Calculated properties

rhombohedral In<sub>2</sub>Al<sub>2</sub>P<sub>3</sub>As (space group R3m), keeping the In<sub>2</sub>Ga<sub>2</sub>P<sub>3</sub>As lattice by DFT-HSE06 -> calculated band gap 1.5 eV